cubic Rb2LiSbCl6 (space group Fm-3m, no. 225) by r²SCAN => r²SCAN bandgap excluding SOC 3.24 eV
hexagonal W2MoTe2Se4 (space group P-6m2, no. 187) by r²SCAN => r²SCAN bandgap excluding SOC 0.87 eV
rhombohedral Y2MgPtO6 (space group R3, no. 146) by r²SCAN => r²SCAN bandgap excluding SOC 2.74 eV
tetragonal Ba2ZrS4 (space group I4/mmm, no. 139) by r²SCAN => r²SCAN bandgap excluding SOC 0.90 eV